First-principles data

* rhombohedral ordered Rb0.8K0.2H [R-3m], (11-20) surface, 6.2 Å thick film: PBEsol surface energy σ 0.3 J/m²
* monoclinic ordered Hf0.875Ti0.125C [C2/m], Zr replacing Hf (site 4 of 4), 1 out of 14: SevenNet-0 (machine-learned potential) energy of substitution 0.3 eV
* BaMgAuZn [R3m], (11-20) surface, 7.0 Å film: HSE12s+SOC (remark: doubtful: it includes the strain energy of another functional's geometry) surface energy σ 0.6 J/m²
* orthorhombic ordered Sc0.25Ga0.5Al0.25N [Ama2]: PBEsol threshold energy for strong absorption (10 per micrometer) 3.817 eV, 589 nm reflectivity 20.21 %, RI at 589 nm 2.634, extinction coefficient κ (λ = 589 nm) 0.000, RI at 193 nm 2.142, extinction coefficient κ (λ = 193 nm) 2.177
* BaMgLa2O5 [Immm], Sr substituting for Ba, 1 in 5: r2SCAN energy of substitution 0.3 eV
* In3PAs2 [P-3m1], (10-10) surface, 3.4 Å film: HSE06 (remark: doubtful: it includes the strain energy of another functional's geometry) surface energy σ 0.5 J/m²
* tetragonal PtAu2 [I4/mmm], Ni replacing Pt, 1 out of 9: PBEsol density of states N(E) averaged over approximately E_F ± 0.4 eV 0.571 states/eV per atom
* AlInN2 [P4/mmm]: LDA incompressibility 220 GPa
* cubic Ba2RuInO6 [Fm-3m], P replacing O, 1 out of 18: SevenNet-0+D3(BJ) (machine-learned potential) (remark: not the ground state) energy of substitution 4.8 eV
* cubic In3Sn [Pm-3m]: LDA (remark: doubtful) density of states N(E) averaged over approximately E_F ± 0.2 eV 0.395 states/eV per atom, avg. Fermi velocity v_F 11.51 10⁵ m/s
* tetragonal Rh3In [I4/mmm], (100) surface, 7.9 Å thick film: MS0 density of states N(E) averaged over approximately E_F ± 0.2 eV 1.068 states/eV per atom
* Sn4Zn4Te5Se3 [Cmm2]: LDA (remark: doubtful: it includes the strain energy of another functional's geometry) heat of formation -0.2 eV atom⁻¹
* V2In [I4/mmm]: HSE06 density of states N(E) averaged over approximately E_F ± 0.2 eV 0.447 states/eV per atom, avg. Fermi velocity v_F 5.391 10⁵ m/s
* tetragonal ScW2Al4 [I4/mmm], Zn replacing Al, 1 out of 16: PBEsol density of states N(E) averaged over approximately E_F ± 0.4 eV 0.457 states/eV per atom
* tetragonal BaCoSi [P4/nmm], (100) surface, 9.7 Å thick film: r2SCAN density of states N(E) averaged over approximately E_F ± 0.2 eV 0.626 states/eV per atom, spin polarization near the Fermi level 4.58 %, largest atomic spin magnetic moment 0.075 μ_B
* hexagonal Ti2Sn [P6_3/mmc], Lu replacing Sn, 1 out of 12: r2SCAN density of states N(E) averaged over approximately E_F ± 0.4 eV 0.846 states/eV per atom
* Ta4AuC2As [P-6m2], Sb substituting for As, 1 in 4: HSE06 density of states N(E) averaged over approximately E_F ± 0.4 eV 0.287 states/eV per atom
* trigonal Mg2Y3In [P-3m1]: rev-vdW-DF2 density of states N(E) averaged over approximately E_F ± 0.2 eV 0.919 states/eV per atom
* cubic MgAg2In [Fm-3m]: r2SCAN density of states N(E) averaged over approximately E_F ± 0.4 eV 0.222 states/eV per atom
* orthorhombic V3Cu [Cmmm]: PBEsol density of states N(E) averaged over approximately E_F ± 0.2 eV 0.910 states/eV per atom, avg. Fermi velocity v_F 3.272 10⁵ m/s
* orthorhombic Y2InN [Cmcm], (110) surface, 10.3 Å thick film: HISS work function Φ 3.1 eV
* tetragonal ordered MgS0.5Te0.5 [I-42d], neutral vacancy on the Mg sublattice, supercell size: 32 atoms: HSE06 calculated maximum gap around the Fermi energy 2.087 eV, calculated HOMO-LUMO gap 2.087 eV
* TiNbCo5Al [P4/mmm]: PBEsol density of states N(E) averaged over approximately E_F ± 0.4 eV 0.618 states/eV per atom, spin polarization near the Fermi level -19.73 %, largest atomic spin magnetic moment 0.488 μ_B
* monoclinic Ga2AlAsTe2S [Cm]: PBEsol transverse acoustic velocity v_T in polycrystalline form 2.237 km/s, Debye temperature from elastic constants 247.6 K
* La3IrNi2Sn3 [P-62m], (10-10) surface, 12.8 Å film: r2SCAN density of states N(E) averaged over approximately E_F ± 0.2 eV 0.470 states/eV per atom
* orthorhombic Al2NP [Pmc2_1], (110) surface, 9.0 Å thick film: r2SCAN+D3(BJ)-ATM IP 5.5 eV
* trigonal Y3NiIn2Ga3 [P31m], Cd replacing Ga, 1 out of 9: HISS density of states N(E) averaged over approximately E_F ± 0.4 eV 0.267 states/eV per atom
* tetragonal gallium mononitride (GaN) [P4_2/mnm], Al replacing Ga, 1 out of 16: HSE06 cell parameter a 5.457 Å, lattice constant c 3.177 Å, mean distance between the dopant and its 4 nearest neighbours 1.895 Å, per-atom volume change ΔV/V_0 -0.593 %
* orthorhombic ordered ZrS0.5Se1.5 [Pmn2_1], sheet, 2L: PET-MAD-S 1.6+D3(BJ) (machine-learned potential) cleaving energy 0.3 J/m²
* monoclinic Ag2Cu3In [Cm], (010) surface, 7.6 Å thick film: PBEsol surface energy σ 1.2 J/m²
* monoclinic LaN2 [C2/c], (010) surface, 4.1 Å thick film: MACE-MPA-0 (machine-learned potential) surface energy σ 0.8 J/m²
* monoclinic SnPb5SeS5 [Pm]: r2SCAN heat of formation -0.6 eV atom⁻¹